r2SCAN+rVV10 gives AlMe3 adsorbed on β-Si3N4(0001) with 6.0 OH and 6.0 NH per nm² (coverage 0.67 per nm², intact) (remark: not checked against measurements; counts from the monomer, though the vapour can be largely dimers; the surface is metastable, as it has a lower form) an electronic adsorption energy ΔE_ads, exothermic negative of -1.18 eV.
PBEsol on HSE06 geometries predicts that Cr on Hf's site in monoclinic HfO2 (P21/c) (charge -2, spin 2, about C1 symmetry, nucleus: O with 3 Hf at 2.06 to 2.15 Å, 2.71 Å from the atom with the most spin) (remark: the sign means little, as η is near 1) has a quadrupolar coupling constant χ of oxygen-17 of -0.74 MHz.
PBEsol (partly with r2SCAN force constants) + T-matrix and Boltzmann transport predicts that the C(Al) defect in zinc-blende AlP (charge +1, no free-carrier scattering, 1e20 defects/cm³) (remark: the same calculation in r2SCAN missed its lab check on dopants that give free carriers; the defect's scattering is probably a little low) has a lattice thermal conductivity κL at 300 K including only the force-constant perturbation of the defect of 56.0 W/(m·K).
r2SCAN+rVV10 gives N on Te's site beside a vacancy of Te across the layer in free-standing monolayer 2H-MoTe2 (remark: such values missed their lab check) a (+/0) CTL above the VBM of 0.33 eV, a (+/0) CTL below the CBM of 0.85 eV, a (+1/0) charge transition level relative to the vacuum level of -4.75 eV, a (0/-) CTL above the VBM of 0.95 eV, a (0/-) CTL below the CBM of 0.22 eV and a (0/-1) charge transition level relative to the vacuum level of -4.13 eV.
r2SCAN predicts that an O atom (bonded to 1 Ga and 3 Zn; 2.79 Å from the defect) at an O vacancy holding two H (charge +2; as one H on metal and a hydroxyl; the missing O was bonded to 1 In, 1 Ga and 2 Zn; nearest metals In at 2.0 Å, Zn at 2.2 Å, Zn at 2.4 Å, Ga at 2.6 Å and Zn at 3.5 Å) in a-In–Ga–Zn–O with cation ratio In:Ga:Zn = 1:1:2 (remark: not checked against measurements; a learned potential made the glass; includes a lasting rearrangement of the glass; without the cell's charged background, about 0.2 eV higher per unit of positive charge; with the core hole its sign may differ) has an O 1s binding energy shift in the initial-state approximation, relative to the O mean in the pristine film of 0.36 eV and an initial-state chemical shift of the O 1s XPS binding energy from the same atom's defect-free value of -0.06 eV.
optB88-vdW//rev-vdW-DF2 predicts that H adatom layer on the Si-terminated (112) face of tetragonal-phase MoSi2 (1.24 nm² cell) (remark: not checked against measurements; the surface itself rearranges) has a ΔEf per adsorbate at 14.5 nm^-2 vs. H2(g), mean of -0.18 eV, a ΔEf per adsorbate at 16.9 nm^-2 vs. H2(g), mean of -0.13 eV and a ΔEf per adsorbate at 19.4 nm^-2 vs. H2(g), mean of -0.10 eV.
B2GP-PLYP-D3(BJ)//ωB97X-D3(BJ) gives the ionizing collision of an electron with a free YH3 molecule producing YH2 + H⁺ + 2e (remark: not checked against measurements) a thermochemical reaction threshold ΔE(0 K) of 16.54 eV.
rev-vdW-DF2//r2SCAN+rVV10 gives atomic Cl adsorbed on Si0.5Ge0.5(100)-(2×1), with one H on each dimer atom (coverage 0.82 per nm²) (remark: not checked against measurements; one random arrangement of the alloy; a bond of the surface opens) an electronic adsorption energy ΔE_ads, exothermic negative of -2.32 eV and an energy of adsorption from half an isolated Cl2 molecule of -0.90 eV.
ωB97M-V/C-PCM//B3LYP-D4 gives NH3-mediated water attack that cleaves the Si–O bond of Si(OSiH3)2(CH3)-OSiH3 (a molecular model of a low-κ organosilicate) in aqueous solution (3 further explicit waters, etchant at 1 mol/L, associative path) (remark: this method missed its lab check) an activation free energy at 25 °C (largest rise from the reactants or any earlier minimum) of 80.5 kJ/mol and a log₁₀(k_TST/s⁻¹) per bond (25 °C, [etchant] = 1 M) of -1.3.
B2GP-PLYP-D3(BJ)//ωB97X-D3(BJ) predicts that the gas-phase ion-pair formation e⁻ + n-C3F7OCF=CF2 → CF3CFCF2OCFCF2⁺ (rearranged) + F⁻ + e⁻ (parent molecule: perfluoro(propyl vinyl ether)) (remark: not checked against measurements; a ground state's spin is unsure) has a thermochemical reaction threshold ΔE(0 K) of 10.65 eV.
LDA gives Ga-doped m-Hf0.75Zr0.25O2 (P21/c), 6.25 cat% Ga, with 1.56% compensating O vacancies (stress-free, one quasi-random Hf23Zr7Ga2O63 cell) (remark: not checked against measurements) a computed electronic band gap (counting any defect levels) of 3.70 eV.
r2SCAN+rVV10 gives the band of the antisymmetric Zn-F stretch of F bonded to two Zn (mixed with the antisymmetric Zn-O stretch of O bonded to four Zn; the lower in wavenumber of 2 such; 4 modes per cell) on fluorinated wurtzite ZnO(10-10), with 11.9 F per nm² (1.3 nm² cell) an average length of the bonds undergoing the stretching vibration of 1.940 Å and a k∥ (Cartesian, interatomic, along the bond) of 7.3 eV/Å².